First-principles data

We ran MACE-MPA-0 (machine-learned potential) on AsCdTb in P-6m2, hexagonal and found that its E_form is -0.5 eV per atom.